Computed values

Task: estimate the rev-vdW-DF2//r2SCAN+rVV10 result for the reaction AlH3(NMe3) → AlH3* + NMe3* (AlH3(NMe3) = trihydrido(trimethylamine)aluminium) at a full inhibitor layer of butanethiol (bound by BuSH → C4H9S* + ½ H2; 5.6 per nm²) on clean (100) surface of TiN (1.78 nm² cell) (remark: not checked against measurements; from a constrained structure, not a true saddle; the inhibitors move aside, over an unknown barrier; the reference layer relaxed to a lower form).
Answer: transition-state energy relative to the separated reactants 4.58 eV, activation barrier relative to the adsorbed state 4.85 eV and shift of the transition-state energy by the inhibitor, inhibited less uninhibited surface, each at its best site 5.88 eV

Task: estimate the rev-vdW-DF2//r2SCAN+rVV10 result for the reaction [C7H8N]* + HfCl4 → Cl* + [C7H8N]HfCl3 at a full inhibitor layer of p-toluidine (bound by toluidine → C7H8N* + ½ H2; 4.0 per nm²) on bare (111) face of copper (1.48 nm² cell) (remark: not checked against measurements; the top may be a constrained point on the way into the layer).
Answer: transition-state energy relative to the separated reactants 0.31 eV